Simulation summary

crystal  case  functional  remark  shift of the vacuum level from the unmodified surface, relative to the potential deep in the slab [eV]
originally adsorbate-free bixbyite Y2O3(111) following oxygen-to-bromine exchange (3.1 O removed per nm², 2 Br added per O removed)  periodic surface cell, 1.94 nm² in area  rev-vdW-DF2//r2SCAN+rVV10  a rebuilt layer, which a real surface needn't reach  1.44
initially bare hexagonal La2O3(0001), after adsorbing 3.3 HF per nm²  1.20 nm² cell  rev-vdW-DF2//r2SCAN+rVV10  a rebuilt layer, which a real surface needn't reach  -1.24
GaN(10-10), with one F on each top Ga and one H on each top N, after adsorbing 2.0 HF per nm²  0.99 nm² cell  r2SCAN+rVV10  -  0.14
initially bare amorphous HfO2 surface at an adsorbed HF coverage of 15.1 nm⁻²  periodic surface cell, 1.20 nm² in area  rev-vdW-DF2//r2SCAN+rVV10  a rebuilt layer, which a real surface needn't reach; one patch of a glass that a learned potential made  0.06
Si(111)–OH (one OH per topmost Si) after F substitution at 0.9 sites per nm²  periodic surface cell, 1.15 nm² in area  rev-vdW-DF2//r2SCAN+rVV10  r2SCAN+rVV10 missed its lab check on level shifts  0.20
4H-SiC(0001), with one H on each top Si atom, after replacing 9.2 H per nm² by Br  0.98 nm² cell  RPBE//r2SCAN+rVV10  a rebuilt layer, which a real surface needn't reach; on the hexagonally stacked one of this polytype's two terraces; r2SCAN+rVV10 missed its lab check on level shifts  0.19
(010) surface of α-MoO3 with 5.4 HF per nm² adsorbed on the clean surface  periodic surface cell, 1.29 nm² in area  RPBE//r2SCAN+rVV10  a rebuilt layer, which a real surface needn't reach; the slab may be too thin  -0.88
initially clean β-Si3N4(10-10) with 4.5 Cl/nm² adsorbed  periodic surface cell, 1.32 nm² in area  HSE06//r2SCAN+rVV10  a rebuilt layer, which a real surface needn't reach  0.16
amorphous Si2N2O with 1.7 NH2, 3.4 OH and 3.4 NH per nm², after adsorbing 5.1 HF per nm²  1.18 nm² cell  RPBE//r2SCAN+rVV10  a rebuilt layer, which a real surface needn't reach; one patch of a glass that a learned potential made; the starting surface has a lower form  0.09
Ge(110), with one H on each top Ge atom, after replacing 2.2 H per nm² by Br  1.36 nm² cell  RPBE//r2SCAN+rVV10  r2SCAN+rVV10 missed its lab check on level shifts  0.61
initially adsorbate-free anatase TiO2(001) with 5.5 × 10¹⁴ O atoms/cm² replaced, 2 Br for each O  periodic surface cell, 1.28 nm² in area  rev-vdW-DF2//r2SCAN+rVV10  a rebuilt layer, which a real surface needn't reach; the starting surface has a lower form  1.36
initially bare α-Al2O3(0001), after replacing 5.1 O per nm² by 2 Br each  1.37 nm² cell  HSE06//r2SCAN+rVV10  a rebuilt layer, which a real surface needn't reach  3.84